{"formula": "Ti4Fe3Pd4Sn4", "sg": "P-43m, #215", "xc": "DFT-r2SCAN", "heat of formation [eV/atom]": -0.4}